Simulation summary

formula; symmetry; case; functional; result
Al2GaSr2Ge; Pmm2; ε_biax = +1.5% in the (100) plane; PET-OMat-S (machine-learned potential); "energy relative to the unstrained cell 3.411 meV/atom; mean in-plane stress, positive in tension 1.351 GPa"
Ruddlesden-Popper Sr2SnO4; I4/mmm; +2% biaxial strain in the (100) plane, other dimensions held; rigid-ion Morse (force field); "energy relative to the unstrained cell 9.456 meV/atom; mean in-plane stress, positive in tension 4.758 GPa"
WSiC2; Cm; +1% uniaxial strain along [100]; r2SCAN meta-GGA; "energy relative to the unstrained cell 1.194 meV/atom; uniaxial stress, positive in tension 3.397 GPa"
Pb2SSe; P4/nmm; ε_biax = +1.5% in the (001) plane; PET-MAD-S 1.6 (machine-learned potential); "energy relative to the unstrained cell 4.977 meV/atom; mean in-plane stress, positive in tension 1.813 GPa"